At the PBEsol level, monoclinic As₂C₂TiV₃ in Cm (remark: doubtful: the average over energy may be far from the value at the Fermi level itself, and can even change the other way) shows an electronic DOS in a window of about ±0.4 eV centered on the Fermi energy of 0.449 states/eV per atom.